Computed values

gas-phase reaction CH3C(NH)NH2 → CH3CN + NH3 / ωB97M(2)//PBE0-D3(BJ) (remark: not checked against measurements) / heat of reaction, ΔH, at 298 K: 25.1 kJ/mol
gas-phase ligand substitution of TaF₅ with SiH₃N(CH₃)₂, giving Ta(N(CH₃)₂)F₄ and releasing SiH₃F / CCSD(T)//ωB97X-D3(BJ) (remark: not checked against measurements) / reaction enthalpy ΔHr (298 K): -38.4 kJ/mol
protolytic elimination of HCl from CuCl + CH₃OH to form Cu(CH₃O) in the gas phase / CCSD(T)//ωB97X-D3(BJ) (remark: the same calculation in ωB97M-V missed its lab check on transition metals' reaction enthalpies) / reaction enthalpy ΔHr (298 K): 125.5 kJ/mol
gas-phase reaction Si(CH3)3(N(CH3)2) + Si(OH)(NH2)3 → Si(CH3)3(OSi(NH2)3) + HN(CH3)2, second reactant: a molecular model of a silanol on nitride; surface modeled: silicon nitride / CCSD(T)//ωB97X-D3(BJ) (remark: not checked against measurements) / reaction enthalpy ΔHr (298 K): -68.7 kJ/mol